Computed values

crystal	space group	system	functional	remark	result
Ag3Hg intermetallic	Pm-3m	substitutional Al impurity at the Hg site, on 1 of 8 sublattice sites	WC	-	average DOS within approximately ±0.4 eV of the Fermi level 0.270 states/eV per atom
RuCoNi2 intermetallic	P-6m2	substitutional Cu impurity at the Ru site, 25% Cu doping	v2-sregTM	-	average DOS within approximately ±0.4 eV of the Fermi level 1.198 states/eV per atom; spin polarization P close to the Fermi level -41.83 %; net magnetic moment of the simulation cell (spin only) 13.16 μB; highest spin moment of any atom 1.852 μB
Pt3In2 intermetallic	P6_3/mmc	substitutional Hf impurity at the In site (site 2 of 3), on 1 of 16 sublattice sites	PBEsol	-	average DOS within approximately ±0.4 eV of the Fermi level 0.243 states/eV per atom
D019 InTi3	P6_3/mmc	substitutional Na impurity at the Ti site, 16.7% Na doping	SOGGA	-	average DOS within approximately ±0.4 eV of the Fermi level 1.354 states/eV per atom
RuNi2Cu intermetallic	Cm	substitutional Ag impurity at the Cu site, on 1 of 9 sublattice sites	PBEsol	-	average DOS within approximately ±0.4 eV of the Fermi level 1.369 states/eV per atom; spin polarization P close to the Fermi level -14.44 %; highest spin moment of any atom 0.378 μB
MnCoCuNi intermetallic	Pmmm	-	TM	-	average DOS within approximately ±0.4 eV of the Fermi level 0.832 states/eV per atom; spin polarization P close to the Fermi level -17.43 %; highest spin moment of any atom 3.257 μB
MnAuCuAl intermetallic	F-43m	neutral Au-on-Mn antisite, simulation box of 32 atoms	r2SCAN	-	average DOS within approximately ±0.4 eV of the Fermi level 0.298 states/eV per atom; spin polarization P close to the Fermi level -11.86 %; net magnetic moment of the simulation cell (spin only) 28.02 μB; highest spin moment of any atom 3.975 μB
Ti2PtPdIn2 intermetallic	P-6m2	substitutional Pb impurity at the In site (next to 3 Pd, 2 Pt and 6 Ti), on 1 of 12 sublattice sites	PBEsol	-	average DOS within approximately ±0.4 eV of the Fermi level 0.755 states/eV per atom
Hf5Ga2Sb	Fmmm	neutral Hf interstitial, 32-atom cell	N12	-	average DOS within approximately ±0.4 eV of the Fermi level 0.863 states/eV per atom
manganese cobalt phosphide MnCo6P4	P-6m2	substitutional Ni impurity at the Co site (11-fold site), 16.7% Ni doping	LDA	-	average DOS within approximately ±0.4 eV of the Fermi level 0.600 states/eV per atom; spin polarization P close to the Fermi level -32.25 %; net magnetic moment of the simulation cell (spin only) 3.649 μB; highest spin moment of any atom 3.203 μB
GeNi3PtSi3	R3	-	r²SCAN+rVV10	-	average DOS within approximately ±0.4 eV of the Fermi level 0.366 states/eV per atom
hafnium titanium oxide HfTiO	P2/m	-	vdW-DF-cx	-	average DOS within approximately ±0.4 eV of the Fermi level 0.360 states/eV per atom
Sr2Cu4Ga3Sn intermetallic	P-4m2	-	BEEF-vdW	-	average DOS within approximately ±0.4 eV of the Fermi level 0.453 states/eV per atom
Ir3Pt intermetallic	P4/mmm	neutral Ir vacancy (next to 12 Ir), simulation box of 48 atoms	rev-vdW-DF2	-	average DOS within approximately ±0.4 eV of the Fermi level 1.095 states/eV per atom
Y6PtIn2 intermetallic	P-62m	neutral In vacancy, simulation box of 27 atoms	HSE06	-	average DOS within approximately ±0.4 eV of the Fermi level 1.050 states/eV per atom
CaSc2In9	P4/mmm	neutral Sc interstitial, 24-atom cell	PBEsol	-	average DOS within approximately ±0.4 eV of the Fermi level 0.481 states/eV per atom
Ti2NbMo5 intermetallic	I4/mmm	-	HSE06	-	average DOS within approximately ±0.4 eV of the Fermi level 0.882 states/eV per atom
Nb2Ni7	C2/m	-	HISS	doubtful: this method may have relaxed the cell to another structure than the given one	average DOS within approximately ±0.4 eV of the Fermi level 0.445 states/eV per atom
Ta3Cu	Pm-3n	-	r²SCAN+SOC	-	average DOS within approximately ±0.4 eV of the Fermi level 1.092 states/eV per atom
Ti4Ru5Al intermetallic	P4/mmm	substitutional Hf impurity at the Ti site (14-fold site), 5% Hf doping	HSE06	-	average DOS within approximately ±0.4 eV of the Fermi level 0.181 states/eV per atom
BaPt2Au3	P6/mmm	neutral Pt vacancy, 36-atom cell	rMS-RPBEl	-	average DOS within approximately ±0.4 eV of the Fermi level 0.421 states/eV per atom
IrPtSn4 intermetallic	P4/mmm	substitutional Cu impurity at the Ir site, on 1 of 4 sublattice sites	PBEsol	doubtful	average DOS within approximately ±0.4 eV of the Fermi level 0.332 states/eV per atom
Sr9In3O2	P-3	Pb substituting for In (site 1 of 2), 1 in 9	PBEsol	-	average DOS within approximately ±0.4 eV of the Fermi level 0.774 states/eV per atom
YPt5As	P4/mmm	neutral Y vacancy, 28-atom cell	rev-vdW-DF2	-	average DOS within approximately ±0.4 eV of the Fermi level 0.404 states/eV per atom
CuAl2-type NiTa2	I4/mcm	substitutional Au impurity at the Ni site, on 1 of 8 sublattice sites	HSE06	-	average DOS within approximately ±0.4 eV of the Fermi level 0.635 states/eV per atom
tantalum boride Ta3B4	Immm	substitutional W impurity at the Ta site (7-fold site), on 1 of 15 sublattice sites	PBEsol	-	average DOS within approximately ±0.4 eV of the Fermi level 0.282 states/eV per atom
Sc5Bi4Te	I4/m	neutral Bi vacancy, 30-atom cell	r²SCAN+D3(BJ)	-	average DOS within approximately ±0.4 eV of the Fermi level 0.427 states/eV per atom
strontium lanthanum silicide SrLaSi4	I-4m2	neutral Sr self-interstitial, simulation box of 30 atoms	HSE06	-	average DOS within approximately ±0.4 eV of the Fermi level 0.289 states/eV per atom
SbSi2Te3Y6	P-1	-	HSE06	-	average DOS within approximately ±0.4 eV of the Fermi level 0.203 states/eV per atom
AsIn4Sb3	P3m1	neutral Sb vacancy (site 1 of 3), simulation box of 32 atoms	HSE12s	-	average DOS within approximately ±0.4 eV of the Fermi level 0.088 states/eV per atom
MgNi2O4	Cmcm	Co substituting for Ni, 1 in 12	PBEsol	-	average DOS within approximately ±0.4 eV of the Fermi level 0.416 states/eV per atom; spin polarization P close to the Fermi level 6.18 %; net magnetic moment of the simulation cell (spin only) 10.69 μB; highest spin moment of any atom 0.793 μB
yttrium nickel aluminum boride YNi3AlB	P6/mmm	neutral Al-on-Y antisite (next to 6 B, 12 Ni and 2 Y), simulation box of 36 atoms	r²SCAN+rVV10	-	average DOS within approximately ±0.4 eV of the Fermi level 0.525 states/eV per atom